Formula  Space group  Theory  Magnetic moment [μB/atom]
Li5Ni3N3  P-62m  r²SCAN+rVV10  0.00
Ba₂PtIrN₂  P4/mmm  DFT-r2SCAN  0.00
KMg₄(BO₃)₃  P2/c  DFT-r2SCAN  0.00
BaMg2Al2N4  C2/m  DFT-r2SCAN  0.00